tetragonal CuAuRe2O8 (I-4); DFT (PBEsol); unit-cell parameter a 5.565 Å; lattice parameter c 10.12 Å; density 8.060 g/cm^3; nearest-neighbor distance averaged over all atoms 1.825 Å
hexagonal ordered Si0.5Ge0.5 (P63mc), cell parameters taken from SiSn; MACE-MPA-0 (machine-learned potential); bulk modulus 26 GPa